First-principles data

When SrPO3F (P21/c) is calculated with r2SCAN meta-GGA, the volume is 13.6 Å3/atom. When a (111) slab of Fe3As (Pm-3m) (6.2 Å slab) is calculated with r2SCAN+rVV10, the net spin moment is 2.16 μB/atom. We ran HSE06 hybrid DFT on a Sn_In center in LiInPb2O6 (R3) (1 out of 4) and found that its calculated widest gap in the density of states around EF is 1.363 eV and its calculated occupied-unoccupied gap is 0.000 eV. When a Sn_In center (next to 3 Ag, 12 Cu and 1 In) in AgCu8In3 (P3m1) (1 out of 9) is calculated with r2SCAN meta-GGA, the substitution energy is 0.28 eV.